Simulation summary

Crystal & Symmetry & Theory & Result \\
\hline
CuCo2CrO4 & C2/m, #12 & PBEsol & shortest Cu–neighbor distance in the first coordination shell 1.870 Å; first-shell Cu bond distance (max.) 1.870 Å \\
SbSc3S4Te2 & Cm, #8 & r²SCAN & E_form -1.3 eV/atom \\